[SevenNet-0 (machine-learned potential)] FeMnPd5Pt (space group Pmmm): formation energy from the elements = -0.16 eV per atom
[PBE] AgBi3Na2S6 (space group C2/m), +0.5% biaxial strain in the (001) plane: V/N = 23.9 Å3/atom